crystal, space group, system, method, remark, mean electron mass [m_e]
GeSi2N4, Pm, ε_biax = +3% in the (001) plane, GFN1-xTB (tight binding), -, 0.80
Ca2ZnN2 (calcium zinc nitride), I4/mmm, "+2.4% (001) biaxial strain, out-of-plane dimension fixed", PBE, doubtful, 0.35